Simulation summary

Crystal	Symmetry	System	Method	Result
GeSb4S7	P-3m1	Cu_Ge center, on 1 of 4 sublattice sites	mTASK	calculated largest energy gap near the Fermi level 1.015 eV; calculated E_gap (HOMO-LUMO) 0.000 eV
MnAt2	C2/m	Li_i^0 center, calculated in a cell of 36 atoms	DD-r²SCANH	calculated largest energy gap near the Fermi level 2.597 eV; M_tot per cell 1 Bohr magnetons; largest single-site spin moment (m_max) 4.580 Bohr magnetons